DFT results

According to Boltzmann equation in r²SCAN+rVV10, with Zn's mass set to 112.4, chalcopyrite ZnSiAs₂ (I4̄2d) (temperature: 300, mass of: Zn, mass: 112.4) has a r2SCAN Boltzmann-transport lattice thermal conductivity κ_lat at 300 K, averaged over x, y and z, with the mass of one element artificially changed of 14.47 W/m-K, a maximum directional κL at 300 K from the r2SCAN phonon Boltzmann transport equation with one element's mass modified of 14.69 W/m-K, a minimum over directions of the lattice thermal conductivity κl at 300 K from r2SCAN Boltzmann transport with mass substitution on one element of 14.02 W/m-K, a lattice thermal conductivity anisotropy κ_max/κ_min at 300 K with one element's mass changed (BTE, r2SCAN) of 1.05, a direction-averaged κL at 300 K without isotope scattering (r2SCAN phonon BTE, modified atomic mass for one element) of 15.14 W/m-K and a mean relative phonon linewidth at 300 K (BTE, r2SCAN, one element's mass changed) of 0.58 %.

At the Boltzmann equation in r²SCAN, with Sc's mass set to 167.3 level, Sc₂GeO₅ (P2₁/c) (temperature: 300, mass of: Sc, mass: 167.3) shows a r2SCAN Boltzmann-transport lattice thermal conductivity κ_lat at 300 K, averaged over x, y and z, with the mass of one element artificially changed of 1.49 W/m-K, a maximum directional κL at 300 K from the r2SCAN phonon Boltzmann transport equation with one element's mass modified of 1.59 W/m-K, a minimum over directions of the lattice thermal conductivity κl at 300 K from r2SCAN Boltzmann transport with mass substitution on one element of 1.38 W/m-K, a lattice thermal conductivity anisotropy κ_max/κ_min at 300 K with one element's mass changed (BTE, r2SCAN) of 1.15, a direction-averaged κL at 300 K without isotope scattering (r2SCAN phonon BTE, modified atomic mass for one element) of 1.49 W/m-K and a mean relative phonon linewidth at 300 K (BTE, r2SCAN, one element's mass changed) of 4.97 %.

At the Boltzmann equation in r²SCAN+rVV10, with Hg's mass set to 112.4 level, ordered Mg₀.₇₅Hg₀.₂₅Te (P4̄3m) (temperature: 300, mass of: Hg, mass: 112.4) shows a r2SCAN Boltzmann-transport lattice thermal conductivity κ_lat at 300 K, averaged over x, y and z, with the mass of one element artificially changed of 3.15 W/m-K, a maximum directional κL at 300 K from the r2SCAN phonon Boltzmann transport equation with one element's mass modified of 3.15 W/m-K, a minimum over directions of the lattice thermal conductivity κl at 300 K from r2SCAN Boltzmann transport with mass substitution on one element of 3.15 W/m-K, a lattice thermal conductivity anisotropy κ_max/κ_min at 300 K with one element's mass changed (BTE, r2SCAN) of 1.00, a direction-averaged κL at 300 K without isotope scattering (r2SCAN phonon BTE, modified atomic mass for one element) of 3.21 W/m-K and a mean relative phonon linewidth at 300 K (BTE, r2SCAN, one element's mass changed) of 1.84 %.

At the Boltzmann equation in r²SCAN, with O's mass set to 21.9 level, Mg₂VO₃ (P3̄m1) (temperature: 300, mass of: O, mass: 21.9) (remark: without scattering by spins) shows a r2SCAN Boltzmann-transport lattice thermal conductivity κ_lat at 300 K, averaged over x, y and z, with the mass of one element artificially changed of 36.68 W/m-K, a maximum directional κL at 300 K from the r2SCAN phonon Boltzmann transport equation with one element's mass modified of 40.87 W/m-K, a minimum over directions of the lattice thermal conductivity κl at 300 K from r2SCAN Boltzmann transport with mass substitution on one element of 28.28 W/m-K, a lattice thermal conductivity anisotropy κ_max/κ_min at 300 K with one element's mass changed (BTE, r2SCAN) of 1.45, a direction-averaged κL at 300 K without isotope scattering (r2SCAN phonon BTE, modified atomic mass for one element) of 40.42 W/m-K and a κph,a (300 K, r2SCAN BTE, modified mass for one atomic species) of 40.87 W/m-K.

According to Boltzmann equation in r²SCAN, with O's mass set to 64, Hf₆ON (R3̄) (temperature: 300, grain: 20, mass of: O, mass: 64.0) (remark: without scattering by electrons; metallic, and in good metals electrons carry most of the heat; the lattice part leaves out scattering by electrons, so may be too high) has a r2SCAN Boltzmann-transport lattice thermal conductivity κ_lat at 300 K, averaged over x, y and z, with the mass of one element artificially changed of 11.62 W/m-K, a maximum directional κL at 300 K from the r2SCAN phonon Boltzmann transport equation with one element's mass modified of 13.15 W/m-K, a minimum over directions of the lattice thermal conductivity κl at 300 K from r2SCAN Boltzmann transport with mass substitution on one element of 10.85 W/m-K, a lattice thermal conductivity anisotropy κ_max/κ_min at 300 K with one element's mass changed (BTE, r2SCAN) of 1.21, a direction-averaged κL at 300 K without isotope scattering (r2SCAN phonon BTE, modified atomic mass for one element) of 11.84 W/m-K and a κph,a (300 K, r2SCAN BTE, modified mass for one atomic species) of 10.85 W/m-K.

According to Boltzmann equation in r²SCAN+rVV10, with S's mass set to 79, MgCd₂S₃ (Cmc2₁) (temperature: 300, mass of: S, mass: 79.0) has a r2SCAN Boltzmann-transport lattice thermal conductivity κ_lat at 300 K, averaged over x, y and z, with the mass of one element artificially changed of 5.10 W/m-K, a maximum directional κL at 300 K from the r2SCAN phonon Boltzmann transport equation with one element's mass modified of 5.59 W/m-K, a minimum over directions of the lattice thermal conductivity κl at 300 K from r2SCAN Boltzmann transport with mass substitution on one element of 4.64 W/m-K, a lattice thermal conductivity anisotropy κ_max/κ_min at 300 K with one element's mass changed (BTE, r2SCAN) of 1.21, a direction-averaged κL at 300 K without isotope scattering (r2SCAN phonon BTE, modified atomic mass for one element) of 5.19 W/m-K and a mean relative phonon linewidth at 300 K (BTE, r2SCAN, one element's mass changed) of 1.23 %.

According to Boltzmann equation in r²SCAN, with P's mass set to 74.9, ZnGeAsP (Cc) (temperature: 300, mass of: P, mass: 74.9) has a r2SCAN Boltzmann-transport lattice thermal conductivity κ_lat at 300 K, averaged over x, y and z, with the mass of one element artificially changed of 22.25 W/m-K, a maximum directional κL at 300 K from the r2SCAN phonon Boltzmann transport equation with one element's mass modified of 23.07 W/m-K, a minimum over directions of the lattice thermal conductivity κl at 300 K from r2SCAN Boltzmann transport with mass substitution on one element of 21.49 W/m-K, a lattice thermal conductivity anisotropy κ_max/κ_min at 300 K with one element's mass changed (BTE, r2SCAN) of 1.07, a direction-averaged κL at 300 K without isotope scattering (r2SCAN phonon BTE, modified atomic mass for one element) of 23.04 W/m-K and a mean relative phonon linewidth at 300 K (BTE, r2SCAN, one element's mass changed) of 0.56 %.

According to Boltzmann equation in r²SCAN+rVV10, with Ge's mass set to 118.7, Al₄GeSb₂Te (I4̄2m) (temperature: 300, mass of: Ge, mass: 118.7) has a r2SCAN Boltzmann-transport lattice thermal conductivity κ_lat at 300 K, averaged over x, y and z, with the mass of one element artificially changed of 28.57 W/m-K, a maximum directional κL at 300 K from the r2SCAN phonon Boltzmann transport equation with one element's mass modified of 29.27 W/m-K, a minimum over directions of the lattice thermal conductivity κl at 300 K from r2SCAN Boltzmann transport with mass substitution on one element of 27.17 W/m-K, a lattice thermal conductivity anisotropy κ_max/κ_min at 300 K with one element's mass changed (BTE, r2SCAN) of 1.08, a direction-averaged κL at 300 K without isotope scattering (r2SCAN phonon BTE, modified atomic mass for one element) of 30.75 W/m-K and a mean relative phonon linewidth at 300 K (BTE, r2SCAN, one element's mass changed) of 0.40 %.

According to Boltzmann equation in r²SCAN+rVV10, with Ga's mass set to 114.8, Ca₂Ga₂SeS₄ (P3̄m1) (temperature: 300, mass of: Ga, mass: 114.8) has a r2SCAN Boltzmann-transport lattice thermal conductivity κ_lat at 300 K, averaged over x, y and z, with the mass of one element artificially changed of 7.14 W/m-K, a maximum directional κL at 300 K from the r2SCAN phonon Boltzmann transport equation with one element's mass modified of 9.97 W/m-K, a minimum over directions of the lattice thermal conductivity κl at 300 K from r2SCAN Boltzmann transport with mass substitution on one element of 1.48 W/m-K, a lattice thermal conductivity anisotropy κ_max/κ_min at 300 K with one element's mass changed (BTE, r2SCAN) of 6.73, a direction-averaged κL at 300 K without isotope scattering (r2SCAN phonon BTE, modified atomic mass for one element) of 7.32 W/m-K and a mean relative phonon linewidth at 300 K (BTE, r2SCAN, one element's mass changed) of 1.39 %.

At the Boltzmann equation in r²SCAN+rVV10, with Cd's mass set to 65.4 level, ilmenite CdTiO₃ (R3̄) (temperature: 300, mass of: Cd, mass: 65.4) shows a r2SCAN Boltzmann-transport lattice thermal conductivity κ_lat at 300 K, averaged over x, y and z, with the mass of one element artificially changed of 7.71 W/m-K, a maximum directional κL at 300 K from the r2SCAN phonon Boltzmann transport equation with one element's mass modified of 8.28 W/m-K, a minimum over directions of the lattice thermal conductivity κl at 300 K from r2SCAN Boltzmann transport with mass substitution on one element of 6.59 W/m-K, a lattice thermal conductivity anisotropy κ_max/κ_min at 300 K with one element's mass changed (BTE, r2SCAN) of 1.26, a direction-averaged κL at 300 K without isotope scattering (r2SCAN phonon BTE, modified atomic mass for one element) of 7.76 W/m-K and a mean relative phonon linewidth at 300 K (BTE, r2SCAN, one element's mass changed) of 2.65 %.

According to Boltzmann equation in r²SCAN, with In's mass set to 300, Mg₂InN (P6₃/mmc) (temperature: 300, mass of: In, mass: 300.0) (remark: without scattering by electrons; metallic, and in good metals electrons carry most of the heat; the lattice part leaves out scattering by electrons, so may be too high) has a r2SCAN Boltzmann-transport lattice thermal conductivity κ_lat at 300 K, averaged over x, y and z, with the mass of one element artificially changed of 7.17 W/m-K, a maximum directional κL at 300 K from the r2SCAN phonon Boltzmann transport equation with one element's mass modified of 9.80 W/m-K, a minimum over directions of the lattice thermal conductivity κl at 300 K from r2SCAN Boltzmann transport with mass substitution on one element of 1.92 W/m-K, a lattice thermal conductivity anisotropy κ_max/κ_min at 300 K with one element's mass changed (BTE, r2SCAN) of 5.09, a direction-averaged κL at 300 K without isotope scattering (r2SCAN phonon BTE, modified atomic mass for one element) of 7.58 W/m-K and a κph,a (300 K, r2SCAN BTE, modified mass for one atomic species) of 9.80 W/m-K.

According to Boltzmann equation in r²SCAN, with Be's mass set to 65.4, Zn3BeS4 (I-42m) (temperature: 300, mass of: Be, mass: 65.4) has a r2SCAN Boltzmann-transport lattice thermal conductivity κ_lat at 300 K, averaged over x, y and z, with the mass of one element artificially changed of 27.47 W/m-K, a maximum directional κL at 300 K from the r2SCAN phonon Boltzmann transport equation with one element's mass modified of 28.08 W/m-K, a minimum over directions of the lattice thermal conductivity κl at 300 K from r2SCAN Boltzmann transport with mass substitution on one element of 27.17 W/m-K, a lattice thermal conductivity anisotropy κ_max/κ_min at 300 K with one element's mass changed (BTE, r2SCAN) of 1.03, a direction-averaged κL at 300 K without isotope scattering (r2SCAN phonon BTE, modified atomic mass for one element) of 29.08 W/m-K and a mean relative phonon linewidth at 300 K (BTE, r2SCAN, one element's mass changed) of 1.59 %.

According to Boltzmann equation in r²SCAN, with Cl's mass set to 1, La(CN₂)Cl (P2₁/m) (temperature: 300, mass of: Cl, mass: 1.0) has a r2SCAN Boltzmann-transport lattice thermal conductivity κ_lat at 300 K, averaged over x, y and z, with the mass of one element artificially changed of 6.54 W/m-K, a maximum directional κL at 300 K from the r2SCAN phonon Boltzmann transport equation with one element's mass modified of 7.83 W/m-K, a minimum over directions of the lattice thermal conductivity κl at 300 K from r2SCAN Boltzmann transport with mass substitution on one element of 4.69 W/m-K, a lattice thermal conductivity anisotropy κ_max/κ_min at 300 K with one element's mass changed (BTE, r2SCAN) of 1.67, a direction-averaged κL at 300 K without isotope scattering (r2SCAN phonon BTE, modified atomic mass for one element) of 6.55 W/m-K and a mean relative phonon linewidth at 300 K (BTE, r2SCAN, one element's mass changed) of 1.89 %.

According to Boltzmann equation in r²SCAN+rVV10, with Mg's mass set to 69.7, Mg₂Ga₂S₅ (P3̄m1) (temperature: 300, mass of: Mg, mass: 69.7) has a r2SCAN Boltzmann-transport lattice thermal conductivity κ_lat at 300 K, averaged over x, y and z, with the mass of one element artificially changed of 7.01 W/m-K, a maximum directional κL at 300 K from the r2SCAN phonon Boltzmann transport equation with one element's mass modified of 9.88 W/m-K, a minimum over directions of the lattice thermal conductivity κl at 300 K from r2SCAN Boltzmann transport with mass substitution on one element of 1.26 W/m-K, a lattice thermal conductivity anisotropy κ_max/κ_min at 300 K with one element's mass changed (BTE, r2SCAN) of 7.81, a direction-averaged κL at 300 K without isotope scattering (r2SCAN phonon BTE, modified atomic mass for one element) of 7.17 W/m-K and a mean relative phonon linewidth at 300 K (BTE, r2SCAN, one element's mass changed) of 1.73 %.

At the Boltzmann equation in r²SCAN, with Te's mass set to 45 level, Sc₂SiTe (I4₁/amd) (temperature: 300, mass of: Te, mass: 45.0) (remark: without scattering by electrons; metallic, and in good metals electrons carry most of the heat; the lattice part leaves out scattering by electrons, so may be too high) shows a r2SCAN Boltzmann-transport lattice thermal conductivity κ_lat at 300 K, averaged over x, y and z, with the mass of one element artificially changed of 15.28 W/m-K, a maximum directional κL at 300 K from the r2SCAN phonon Boltzmann transport equation with one element's mass modified of 16.29 W/m-K, a minimum over directions of the lattice thermal conductivity κl at 300 K from r2SCAN Boltzmann transport with mass substitution on one element of 13.28 W/m-K, a lattice thermal conductivity anisotropy κ_max/κ_min at 300 K with one element's mass changed (BTE, r2SCAN) of 1.23, a direction-averaged κL at 300 K without isotope scattering (r2SCAN phonon BTE, modified atomic mass for one element) of 15.51 W/m-K and a κph,a (300 K, r2SCAN BTE, modified mass for one atomic species) of 16.29 W/m-K.

According to Boltzmann equation in r²SCAN, with Te's mass set to 79, Mg₃TeSe₂ (Cmc2₁) (temperature: 300, mass of: Te, mass: 79.0) has a r2SCAN Boltzmann-transport lattice thermal conductivity κ_lat at 300 K, averaged over x, y and z, with the mass of one element artificially changed of 14.67 W/m-K, a maximum directional κL at 300 K from the r2SCAN phonon Boltzmann transport equation with one element's mass modified of 15.96 W/m-K, a minimum over directions of the lattice thermal conductivity κl at 300 K from r2SCAN Boltzmann transport with mass substitution on one element of 13.46 W/m-K, a lattice thermal conductivity anisotropy κ_max/κ_min at 300 K with one element's mass changed (BTE, r2SCAN) of 1.19, a direction-averaged κL at 300 K without isotope scattering (r2SCAN phonon BTE, modified atomic mass for one element) of 15.54 W/m-K and a mean relative phonon linewidth at 300 K (BTE, r2SCAN, one element's mass changed) of 0.80 %.

At the Boltzmann equation in r²SCAN, with Mg's mass set to 65.4 level, Mg2InPN4 (Pmn21) (temperature: 300, mass of: Mg, mass: 65.4) shows a r2SCAN Boltzmann-transport lattice thermal conductivity κ_lat at 300 K, averaged over x, y and z, with the mass of one element artificially changed of 31.94 W/m-K, a maximum directional κL at 300 K from the r2SCAN phonon Boltzmann transport equation with one element's mass modified of 35.43 W/m-K, a minimum over directions of the lattice thermal conductivity κl at 300 K from r2SCAN Boltzmann transport with mass substitution on one element of 27.27 W/m-K, a lattice thermal conductivity anisotropy κ_max/κ_min at 300 K with one element's mass changed (BTE, r2SCAN) of 1.30, a direction-averaged κL at 300 K without isotope scattering (r2SCAN phonon BTE, modified atomic mass for one element) of 33.29 W/m-K and a mean relative phonon linewidth at 300 K (BTE, r2SCAN, one element's mass changed) of 0.78 %.

At the Boltzmann equation in r²SCAN+rVV10, with Li's mass set to 108 level, Li2MgSiS4 (Pmn21) (temperature: 300, mass of: Li, mass: 108.0) shows a r2SCAN Boltzmann-transport lattice thermal conductivity κ_lat at 300 K, averaged over x, y and z, with the mass of one element artificially changed of 4.16 W/m-K, a maximum directional κL at 300 K from the r2SCAN phonon Boltzmann transport equation with one element's mass modified of 4.87 W/m-K, a minimum over directions of the lattice thermal conductivity κl at 300 K from r2SCAN Boltzmann transport with mass substitution on one element of 3.18 W/m-K, a lattice thermal conductivity anisotropy κ_max/κ_min at 300 K with one element's mass changed (BTE, r2SCAN) of 1.53, a direction-averaged κL at 300 K without isotope scattering (r2SCAN phonon BTE, modified atomic mass for one element) of 4.34 W/m-K and a mean relative phonon linewidth at 300 K (BTE, r2SCAN, one element's mass changed) of 1.80 %.

At the Boltzmann equation in r²SCAN, with Cd's mass set to 65.4 level, β-NaFeO2-type CdGeN₂ (temperature: 300, mass of: Cd, mass: 65.4) shows a r2SCAN Boltzmann-transport lattice thermal conductivity κ_lat at 300 K, averaged over x, y and z, with the mass of one element artificially changed of 33.03 W/m-K, a maximum directional κL at 300 K from the r2SCAN phonon Boltzmann transport equation with one element's mass modified of 35.01 W/m-K, a minimum over directions of the lattice thermal conductivity κl at 300 K from r2SCAN Boltzmann transport with mass substitution on one element of 30.21 W/m-K, a lattice thermal conductivity anisotropy κ_max/κ_min at 300 K with one element's mass changed (BTE, r2SCAN) of 1.16, a direction-averaged κL at 300 K without isotope scattering (r2SCAN phonon BTE, modified atomic mass for one element) of 34.31 W/m-K and a mean relative phonon linewidth at 300 K (BTE, r2SCAN, one element's mass changed) of 0.80 %.

At the Boltzmann equation in r²SCAN, with K's mass set to 4 level, KSi₃As₃ (Pbam) (temperature: 300, grain: 50, mass of: K, mass: 4.0) shows a r2SCAN Boltzmann-transport lattice thermal conductivity κ_lat at 300 K, averaged over x, y and z, with the mass of one element artificially changed of 7.07 W/m-K, a maximum directional κL at 300 K from the r2SCAN phonon Boltzmann transport equation with one element's mass modified of 16.83 W/m-K, a minimum over directions of the lattice thermal conductivity κl at 300 K from r2SCAN Boltzmann transport with mass substitution on one element of 0.98 W/m-K, a lattice thermal conductivity anisotropy κ_max/κ_min at 300 K with one element's mass changed (BTE, r2SCAN) of 17.14, a direction-averaged κL at 300 K without isotope scattering (r2SCAN phonon BTE, modified atomic mass for one element) of 7.10 W/m-K and a mean relative phonon linewidth at 300 K (BTE, r2SCAN, one element's mass changed) of 1.66 %.

According to Boltzmann equation in r²SCAN, with Ge's mass set to 28, spinel Mg₂GeO₄ (temperature: 300, mass of: Ge, mass: 28.0) has a r2SCAN Boltzmann-transport lattice thermal conductivity κ_lat at 300 K, averaged over x, y and z, with the mass of one element artificially changed of 42.40 W/m-K, a maximum directional κL at 300 K from the r2SCAN phonon Boltzmann transport equation with one element's mass modified of 42.40 W/m-K, a minimum over directions of the lattice thermal conductivity κl at 300 K from r2SCAN Boltzmann transport with mass substitution on one element of 42.40 W/m-K, a lattice thermal conductivity anisotropy κ_max/κ_min at 300 K with one element's mass changed (BTE, r2SCAN) of 1.00, a direction-averaged κL at 300 K without isotope scattering (r2SCAN phonon BTE, modified atomic mass for one element) of 44.37 W/m-K and a mean relative phonon linewidth at 300 K (BTE, r2SCAN, one element's mass changed) of 0.71 %.

At the Boltzmann equation in r²SCAN, with Y's mass set to 20 level, Y₂Mn₂O₇ (Fd3̄m) (temperature: 300, grain: 20, mass of: Y, mass: 20.0) (remark: without scattering by spins) shows a r2SCAN Boltzmann-transport lattice thermal conductivity κ_lat at 300 K, averaged over x, y and z, with the mass of one element artificially changed of 8.49 W/m-K, a maximum directional κL at 300 K from the r2SCAN phonon Boltzmann transport equation with one element's mass modified of 8.49 W/m-K, a minimum over directions of the lattice thermal conductivity κl at 300 K from r2SCAN Boltzmann transport with mass substitution on one element of 8.49 W/m-K, a lattice thermal conductivity anisotropy κ_max/κ_min at 300 K with one element's mass changed (BTE, r2SCAN) of 1.00, a direction-averaged κL at 300 K without isotope scattering (r2SCAN phonon BTE, modified atomic mass for one element) of 8.50 W/m-K and a κph,a (300 K, r2SCAN BTE, modified mass for one atomic species) of 8.49 W/m-K.

At the Boltzmann equation in r²SCAN, with Zr's mass set to 47.9 level, Zr₃WN₆ (Cmc2₁) (temperature: 300, mass of: Zr, mass: 47.9) shows a r2SCAN Boltzmann-transport lattice thermal conductivity κ_lat at 300 K, averaged over x, y and z, with the mass of one element artificially changed of 6.73 W/m-K, a maximum directional κL at 300 K from the r2SCAN phonon Boltzmann transport equation with one element's mass modified of 8.39 W/m-K, a minimum over directions of the lattice thermal conductivity κl at 300 K from r2SCAN Boltzmann transport with mass substitution on one element of 4.54 W/m-K, a lattice thermal conductivity anisotropy κ_max/κ_min at 300 K with one element's mass changed (BTE, r2SCAN) of 1.85, a direction-averaged κL at 300 K without isotope scattering (r2SCAN phonon BTE, modified atomic mass for one element) of 6.77 W/m-K and a mean relative phonon linewidth at 300 K (BTE, r2SCAN, one element's mass changed) of 1.60 %.

According to Boltzmann equation in r²SCAN, with Mg's mass set to 112.4, MgBeSn₂P₄ (I4̄) (temperature: 300, mass of: Mg, mass: 112.4) has a r2SCAN Boltzmann-transport lattice thermal conductivity κ_lat at 300 K, averaged over x, y and z, with the mass of one element artificially changed of 20.12 W/m-K, a maximum directional κL at 300 K from the r2SCAN phonon Boltzmann transport equation with one element's mass modified of 20.86 W/m-K, a minimum over directions of the lattice thermal conductivity κl at 300 K from r2SCAN Boltzmann transport with mass substitution on one element of 18.65 W/m-K, a lattice thermal conductivity anisotropy κ_max/κ_min at 300 K with one element's mass changed (BTE, r2SCAN) of 1.12, a direction-averaged κL at 300 K without isotope scattering (r2SCAN phonon BTE, modified atomic mass for one element) of 22.72 W/m-K and a mean relative phonon linewidth at 300 K (BTE, r2SCAN, one element's mass changed) of 0.46 %.